film of cubic ZrMo2(110) on monoclinic Al2O3(100) by r2SCAN+rVV10 -> shortest distance across the interface 2.27 angstrom, interfacial dipole 1.30 eV
cubic SrMnO3(111) contacted by hexagonal Hf(0001) by r2SCAN+rVV10 with HSE06 band edges (remark: this method failed a lab check: a barrier's change between two metals on one substrate) -> n-type Schottky barrier 0.03 eV, p-type Schottky barrier 1.92 eV